CHCHCHCCHCH(ads) → CHCHCCHCCH(ads) + H(ads) on the Rh(100) surface; harmonic transition-state theory on r²SCAN+rVV10//rev-vdW-DF2 (remark: the same calculation in rev-vdW-DF2 missed its lab check on barriers); base-10 logarithm of the forward reaction rate constant in s⁻¹ at 200 °C 8.4; base-10 logarithm of the forward reaction rate constant in s⁻¹ at 300 °C 9.2; base-10 logarithm of the forward reaction rate constant in s⁻¹ at 400 °C 9.8; log10 of the backward rate constant in site⁻¹ s⁻¹ at 300 °C and unit coverages 4.6
surface reaction CH$_{3}$CH(CH$_{3}$)OH(ads) → CH$_{3}$CH(CH$_{2}$)OH(ads) + H(ads) on Cp-covered Ru(0001) (1.9 Cp nm⁻²), periodic surface cell of 1.59 square nanometres; harmonic transition-state theory on rev-vdW-DF2 (remark: this method missed its lab check on clean surfaces' barriers; may be too fast, as any rise to the separated fragments isn't counted); base-10 logarithm of the forward reaction rate constant in s⁻¹ at 200 °C 6.2; base-10 logarithm of the forward reaction rate constant in s⁻¹ at 300 °C 7.2; base-10 logarithm of the forward reaction rate constant in s⁻¹ at 400 °C 7.9
the reaction Ir(acac)(CO)2* → Ir(acac)(CO)* + CO* on Ir(111) precovered with 15.5 Zn per nm², 1.61 nm² cell, acac: acetylacetonate; harmonic transition-state theory on RPBE//rev-vdW-DF2 (remark: may be too fast, as any rise to the separated fragments isn't counted; the reactant is unbound in this method, so this means little); base-10 logarithm of the forward reaction rate constant in s⁻¹ at 200 °C -2.0; base-10 logarithm of the forward reaction rate constant in s⁻¹ at 300 °C 0.7; base-10 logarithm of the forward reaction rate constant in s⁻¹ at 400 °C 2.7